Calculated properties

With transition-state theory on rev-vdW-DF2//r²SCAN+rVV10, we obtain for the reaction Ru(dmbd)(CO)3 → Ru(dmbd)(CO)2* + CO (Ru(dmbd)(CO)3 = tricarbonyl(2,3-dimethylbutadiene)ruthenium) at a full inhibitor layer of bis(dimethylamino)dimethylsilane (bound by SiMe2(NMe2)2 + H* → SiC4H12N* + C2H7N; 2.1 per nm²) on amorphous SiO$_2$ with 4.1 OH/nm² (1.45 nm² cell, gas at 10 Pa) (remark: not checked against measurements; one patch of a glass that a learned potential made; the slab has a lower form; with estimated vibrations) a log10 of the net rate per site in s⁻¹ at 150 °C, ignoring competing reactions of -24.7, a log10 of the net rate per site in s⁻¹ at 250 °C, ignoring competing reactions of -20.7 and a log10 of the net rate per site in s⁻¹ at 350 °C, ignoring competing reactions of -17.9.
Calculations on the reaction N-H* + AsH3 → N-AsH2* + H2 on a-Si$_3$N$_4$ with 4.3 NH$_2$/nm² and 4.3 NH/nm² (1.16 nm² cell, gas at 10 Pa) with transition-state theory on r²SCAN+rVV10 (remark: this method missed its lab check on sticking probabilities; its edge-sharing tetrahedra may be unusually reactive; one patch of a glass that a learned potential made; the saddle covers only part of the step; the slab has a lower form) yield a log10 of the net rate per site in s⁻¹ at 150 °C, ignoring competing reactions of -23.2, a log10 of the net rate per site in s⁻¹ at 250 °C, ignoring competing reactions of -18.7, a log10 of the net rate per site in s⁻¹ at 350 °C, ignoring competing reactions of -15.6 and a log10 of the net rate per site in s⁻¹ at 450 °C, ignoring competing reactions of -13.4.
Calculations on the reaction AlCl3 → AlCl2* + Cl* at a full inhibitor layer of (dimethylamino)trimethylsilane (bound by SiMe3(NMe2) → SiC5H14N* + ½ H2; 1.9 per nm²), less one molecule per cell, on Ru(0001) (clean surface) (1.57 nm² cell, gas at 10 Pa) with transition-state theory on rev-vdW-DF2//r²SCAN+rVV10 (remark: not checked against measurements; an unconfirmed saddle; the product can fall back, so it assumes a further step that takes 1 s; with estimated vibrations) yield a log10 of the net rate per site in s⁻¹ at 150 °C, ignoring competing reactions of 2.8, a log10 of the net rate per site in s⁻¹ at 250 °C, ignoring competing reactions of 2.3 and a log10 of the net rate per site in s⁻¹ at 350 °C, ignoring competing reactions of 2.1.